Calculated properties

Calculations on one CO molecule in densified amorphous SiO2 (at one cell's lowest site, centred 2.85 Å from the nearest atom of the undisturbed glass, closest contact C to O 2.77 Å, at rest) with r2SCAN+rVV10 (remark: the glass is a bond-switching model) yield a harmonic wavenumber ν̃ of the highest-frequency guest mode in a rigid glass matrix of 2160 cm-1, an ω_harm of the guest (2nd highest mode, fixed host) of 230 cm-1, a harmonic wavenumber ν̃ of the 3rd highest guest mode in a rigid glass matrix of 130 cm-1, a 4th highest harmonic frequency from the guest-only partial Hessian of 120 cm-1, a 5th highest harmonic frequency from the guest-only partial Hessian of 100 cm-1 and a 6th highest harmonic frequency from the guest-only partial Hessian of 70 cm-1.

With r2SCAN+rVV10, we obtain for one HCl molecule in amorphous SiO2 network averaging 1/6 OH group per Si atom (model stoichiometry Si36O75H6) (at one cell's bottleneck, in a ring of 10 Si and 10 O atoms, centred 0.68 Å from the nearest atom of the undisturbed glass, closest contact H to O 1.56 Å, at the transition state) (remark: the glass is a bond-switching model; the top is approximate, as no saddle converged) a harmonic wavenumber ν̃ of the highest-frequency guest mode in a rigid glass matrix of 2180 cm-1, an ω_harm of the guest (2nd highest mode, fixed host) of 800 cm-1, a harmonic wavenumber ν̃ of the 3rd highest guest mode in a rigid glass matrix of 610 cm-1, a 4th highest harmonic frequency from the guest-only partial Hessian of 260 cm-1 and a 5th highest harmonic frequency from the guest-only partial Hessian of 190 cm-1.

Calculations on one NH3 molecule in porous OSG (SiCOH) network of composition Si27C18O45H54 with three Si atoms for every two methyl groups (at one cell's lowest site, centred 2.47 Å from the nearest atom of the undisturbed glass, closest contact H to O 2.39 Å, at rest) with r2SCAN+rVV10 (remark: the glass is a bond-switching model) yield a 7th highest harmonic frequency from the guest-only partial Hessian of 280 cm-1, a 8th highest harmonic frequency from the guest-only partial Hessian of 190 cm-1, a 9th highest harmonic frequency from the guest-only partial Hessian of 140 cm-1, a 10th highest harmonic frequency from the guest-only partial Hessian of 130 cm-1 and a 11th highest harmonic frequency from the guest-only partial Hessian of 90 cm-1.

Calculations on one NH3 molecule in organosilica glass (SiCOH) with Si:CH3 = 3:1 (model composition Si30C10O55H30) (at one cell's bottleneck, centred 1.92 Å from the nearest atom of the undisturbed glass, closest contact N to H 2.20 Å, at the transition state) with r2SCAN+rVV10 (remark: the glass is a bond-switching model) yield a 7th highest harmonic frequency from the guest-only partial Hessian of 300 cm-1, a 8th highest harmonic frequency from the guest-only partial Hessian of 240 cm-1, a 9th highest harmonic frequency from the guest-only partial Hessian of 190 cm-1, a 10th highest harmonic frequency from the guest-only partial Hessian of 160 cm-1 and a 11th highest harmonic frequency from the guest-only partial Hessian of 100 cm-1.

Calculations on one CH4 molecule in borophosphosilicate glass (Si28B6P4O75, B:P:Si = 3:2:14) (at one cell's lowest site, centred 2.97 Å from the nearest atom of the undisturbed glass, closest contact H to O 2.52 Å, at rest) with r2SCAN+rVV10 (remark: the glass is a bond-switching model) yield a 7th highest harmonic frequency from the guest-only partial Hessian of 1330 cm-1, a 8th highest harmonic frequency from the guest-only partial Hessian of 1310 cm-1, a 9th highest harmonic frequency from the guest-only partial Hessian of 1310 cm-1, a 10th highest harmonic frequency from the guest-only partial Hessian of 290 cm-1, a 11th highest harmonic frequency from the guest-only partial Hessian of 200 cm-1 and a 12th highest harmonic frequency from the guest-only partial Hessian of 160 cm-1.

Calculations on one H2O molecule in TiO2 in the amorphous state (at one cell's bottleneck, centred 2.04 Å from the nearest atom of the undisturbed glass, closest contact H to O 1.59 Å, at the transition state) with r2SCAN+rVV10 (remark: a learned potential made the glass; for the intact gas, which may also react with the glass; the gas only turns or shifts at the saddle; a lower path may be missing) yield a 7th highest harmonic frequency from the guest-only partial Hessian of 400 cm-1 and a 8th highest harmonic frequency from the guest-only partial Hessian of 330 cm-1.

Calculations on one H2 molecule in Si22C22O33H66 supercell representing low-k OSG (SiCOH) with one terminal methyl per Si (at one cell's lowest site, centred 2.37 Å from the nearest atom of the undisturbed glass, closest contact H to H 2.50 Å, at rest) with r2SCAN+rVV10 (remark: the glass is a bond-switching model) yield a harmonic wavenumber ν̃ of the highest-frequency guest mode in a rigid glass matrix of 4370 cm-1, an ω_harm of the guest (2nd highest mode, fixed host) of 270 cm-1, a harmonic wavenumber ν̃ of the 3rd highest guest mode in a rigid glass matrix of 240 cm-1, a 4th highest harmonic frequency from the guest-only partial Hessian of 190 cm-1 and a 5th highest harmonic frequency from the guest-only partial Hessian of 140 cm-1.

Calculations on one CH4 molecule in hydrogenated amorphous silicon carbide (a-SiC:H, 42 at.% H, Si40C44H60 cell) (at one cell's bottleneck, in a ring of 10 Si and 10 C atoms, centred 1.29 Å from the nearest atom of the undisturbed glass, closest contact H to H 1.69 Å, at the transition state) with r2SCAN+rVV10 (remark: the glass is a bond-switching model) yield a harmonic wavenumber ν̃ of the highest-frequency guest mode in a rigid glass matrix of 3260 cm-1, an ω_harm of the guest (2nd highest mode, fixed host) of 3200 cm-1, a harmonic wavenumber ν̃ of the 3rd highest guest mode in a rigid glass matrix of 3180 cm-1, a 4th highest harmonic frequency from the guest-only partial Hessian of 3040 cm-1, a 5th highest harmonic frequency from the guest-only partial Hessian of 1560 cm-1 and a 6th highest harmonic frequency from the guest-only partial Hessian of 1540 cm-1.